Formula	Symmetry	Case	Theory	Remark	Result
tetragonal Hf₂TiSi₂	P4/mbm	(100) slab, 10.1 Å thick film	PBEsol	-	electron work function 3.84 eV
tetragonal NbMn₄P₂	P4₂/mnm	(001) slab, 5.4 Å thick film	HISS	-	electron work function 3.80 eV
CaLaPt4In2	P-6m2	(11-20) surface, 11.5 Å film	r2SCAN	-	near-Fermi-level density of states (DOS, window half-width ≈ 0.2 eV) 0.389 states/eV per atom
rhombohedral MgZn₄S₄Te	R3m	(112̄0) slab, 3.9 Å thick film	PBEsol	-	E_vac − E_CBM 3.12 eV
rhombohedral Co₄Cu₃	R3̄m	(112̄0) slab, 4.9 Å thick film	r2SCAN	-	average distance from each atom to its closest neighbor 2.366 angstrom; height difference between the highest and lowest nuclei in the film 3.646 angstrom; minimum distance between any two atoms 2.324 angstrom
Ga8Te3Se5	Pm	neutral Se-on-Te antisite (site 2 of 3), 32-atom cell, from the pure elements	rev-vdW-DF2	doubtful: it includes the strain energy of another functional's geometry	formation energy -0.69 eV
Sc2NO	C2/c	(001) surface, 11.1 Å film	HSE06	-	electron work function 1.63 eV
tetragonal Ti₈Zn	I4/mmm	(100) slab, 8.6 Å thick film	PBEsol	-	electron work function 3.50 eV
La6Al2NO	Fm-3m	Pb substituting for Al, 1 in 8	HSE06	-	near-Fermi-level density of states (DOS, window half-width ≈ 0.4 eV) 0.398 states/eV per atom
monoclinic AuCoS₂	P2/c	(010) slab, 9.9 Å thick film	r2SCAN+rVV10	-	surface energy 0.93 J m⁻²
tetragonal Mg₄YPt₅	P4/mmm	-	LDA	-	near-Fermi-level density of states (DOS, window half-width ≈ 0.4 eV) 0.312 states/eV per atom
tetragonal Ca₂AgInSe₄	I4̄2m	-	PBEsol	-	elastic stiffness constant C44 2.74 GPa; highest Γ-point phonon frequency of the simulation cell 220.7 cm-1; Hill-averaged Poisson ratio 0.450; longitudinal sound velocity v_l (polycrystalline) 3.378 km/s; v_t (polycrystal) 1.020 km/s; θ_D^el 110.4 K
tetragonal Y₂FePt₃Ge₄	P4̄m2	neutral Y-on-Pt antisite defect (Y_Pt) (4-fold site), 30 atoms/cell	PBEsol	doubtful	net spin magnetic moment per cell 3.269 μ_B
Sr₄Sb₂N	-	(100) surface slab, ≈10-Å-thick layer with the outermost Sb substituted by Bi, indices in the ordered crystal's lattice basis	HSE06	-	near-Fermi-level density of states (DOS, window half-width ≈ 0.2 eV) 0.801 states/eV per atom
monoclinic iron(II) pyrophosphate	C2/m	(010) slab, 8.0 Å thick film	r2SCAN+rVV10	doubtful: the cells may differ in a second way, such as a distortion that only some of them made, so their differences needn't come from the stated change	calculated E_g 0.83 eV
orthorhombic ordered CdSe₀.₂₅Te₀.₇₅	Amm2	-	LDA+SOC	-	calculated energy of the lowest unoccupied state relative to the highest occupied state 0.000 eV